Simulation summary

Within r2SCAN, Gd<sub>2</sub>O<sub>7</sub>Zr<sub>2</sub> [C2/m, monoclinic] is found to have a stiffness coefficient c<sub>11</sub> of 264 GPa, a stiffness coefficient c<sub>12</sub> of 99.4 GPa, a stiffness coefficient c<sub>13</sub> of 97.9 GPa, a stiffness coefficient c<sub>22</sub> of 116 GPa, a stiffness coefficient c<sub>23</sub> of 75.4 GPa and a stiffness coefficient c<sub>33</sub> of 155 GPa.